First-principles data

With r2SCAN meta-GGA, we obtain for LaPd2In in #166 (spin polarisation off) a density ρ of 8.67 g cm⁻³, a cohesive energy of 4.47 eV atom⁻¹ and a DOS at the Fermi level of 0.52 per eV per atom. Calculations on Tl2CdSiTe4 in #121 with r2SCAN meta-GGA yield a density ρ of 6.73 g cm⁻³, a signed distance to the hull of all other phases (positive above) of -13 meV atom⁻¹ and a cohesive energy of 2.74 eV atom⁻¹. In the lab, it shows a density of 7.075 g/cm³ (tetragonal, X-ray density). Calculations on RbCaAlF6 in #216 with r²SCAN+rVV10 yield a density ρ of 3.29 g cm⁻³, a signed distance to the hull of all other phases (positive above) of 44 meV atom⁻¹ and a cohesive energy of 5.20 eV atom⁻¹. With DFT (PBE), we obtain for Dy2InGe2 in #127 a density ρ of 8.45 g cm⁻³, a signed distance to the hull of all other phases (positive above) of 8 meV atom⁻¹ and a DOS at the Fermi level of 0.47 per eV per atom. Calculations on MgNiF4 in #65 with r²SCAN+U yield a formation energy from the elements of -3.08 eV atom⁻¹. Calculations on Mn5H2F8 in #60 with r²SCAN+U yield a maximum altermagnetic spin splitting of 0.02 eV, a mean altermagnetic band splitting of 0.000 eV and an energy of the lowest non-altermagnetic order relative to the lowest altermagnetic order of 2.1 meV per magnetic atom. Calculations on CaFe2Se4 in Cmmm with r2SCAN meta-GGA yield a magnetic moment of 0.00 μB per atom. With r2SCAN meta-GGA, we obtain for AgC4N3 (silver tricyanomethanide) in #46 a formation energy from the elements of 0.50 eV atom⁻¹.